DFT results

| Compound | Method | Remark | Enthalpy of reaction at 298 K [eV] |
|---|---|---|---|
| reaction 3 Rh(C2H4)2Cp(g) + 8 SiH3Cl(g) → Rh3Si4(s) + 3 CpH(g) + 4 SiCl2(g) + 6 C2H4(g) + 21/2 H2(g) | ωB97M-V with measured sublimation enthalpies and rev-vdW-DF2's formation energy of the solid | this method missed its lab check | -0.76 |
| conversion of RuO4(g) + 4/5 Si2H6(g) into Ru(s) + 8/5 SiO(g) + 12/5 H2O(g) | ωB97M(2) with measured sublimation enthalpies | the same calculation in ωB97M-V missed its lab check | -5.51 |